Sr₂CuIO₆ (I4/m) by r²SCAN -> solar absorptance of an opaque sample 78 %, luminous transmittance T_lum for a 10 nm thin film 67 %, width of the hyperbolic frequency range 0.00 eV, average imaginary part of the interband relative permittivity (800–2500 nm) 5.4
Y₈SnGe₃Te₄ (R3̄m) by r²SCAN+rVV10 -> solar absorptance of an opaque sample 61 %, luminous transmittance T_lum for a 10 nm thin film 40 %, width of the hyperbolic frequency range 0.00 eV, average imaginary part of the interband relative permittivity (800–2500 nm) 12
Sr₃Au₂Zn₂Sb₄ (P3̄m1) by r²SCAN+rVV10 -> solar absorptance of an opaque sample 59 %, luminous transmittance T_lum for a 10 nm thin film 19 %, width of the hyperbolic frequency range 0.00 eV, average imaginary part of the interband relative permittivity (800–2500 nm) 4.6
Dy₃AlC (Pm3̄m) by r²SCAN -> solar absorptance of an opaque sample 53 %, luminous transmittance T_lum for a 10 nm thin film 24 %, average imaginary part of the interband relative permittivity (800–2500 nm) 19
SrMgGe (P4/nmm) by r²SCAN -> solar absorptance of an opaque sample 55 %, luminous transmittance T_lum for a 10 nm thin film 18 %, width of the hyperbolic frequency range 0.00 eV, average imaginary part of the interband relative permittivity (800–2500 nm) 3.2
HfNbMoAl (F4̄3m) by r²SCAN -> solar absorptance of an opaque sample 42 %, luminous transmittance T_lum for a 10 nm thin film 24 %, average imaginary part of the interband relative permittivity (800–2500 nm) 52
TiRuRhGa (F4̄3m) by r²SCAN -> solar absorptance of an opaque sample 46 %, luminous transmittance T_lum for a 10 nm thin film 18 %, average imaginary part of the interband relative permittivity (800–2500 nm) 22
Heusler Ru₂TaGa by r²SCAN -> solar absorptance of an opaque sample 49 %, luminous transmittance T_lum for a 10 nm thin film 16 %, average imaginary part of the interband relative permittivity (800–2500 nm) 9.5
Cs₂Bi₃ (Fmmm) by r²SCAN+rVV10 -> solar absorptance of an opaque sample 65 %, luminous transmittance T_lum for a 10 nm thin film 53 %, width of the hyperbolic frequency range 0.00 eV, average imaginary part of the interband relative permittivity (800–2500 nm) 11
Sr₂Cu₂SbAs (P6̄m2) by r²SCAN -> solar absorptance of an opaque sample 59 %, luminous transmittance T_lum for a 10 nm thin film 20 %, width of the hyperbolic frequency range 0.00 eV, average imaginary part of the interband relative permittivity (800–2500 nm) 1.1
Ba₂SrSbN (P4/mmm) by r²SCAN+rVV10 -> solar absorptance of an opaque sample 70 %, luminous transmittance T_lum for a 10 nm thin film 52 %, width of the hyperbolic frequency range 0.00 eV, average imaginary part of the interband relative permittivity (800–2500 nm) 1.8
LaNiN₃ (Cmmm) by r²SCAN -> solar absorptance of an opaque sample 54 %, luminous transmittance T_lum for a 10 nm thin film 35 %, width of the hyperbolic frequency range 0.00 eV, average imaginary part of the interband relative permittivity (800–2500 nm) 23